Calculated properties

With PBE, we obtain for a Li2TaNbO6(11-20) slab [R-3, no. 148] (film 7.8 angstroms in thickness) an EA of 4.2 eV.

Calculations on a LiGaS2(10-10) slab [P-3m1, no. 164] (film 12.2 angstroms in thickness) with PBE+D3(BJ) (remark: doubtful: it includes the strain energy of another functional's geometry) yield a surface formation energy of 0.8 J/m².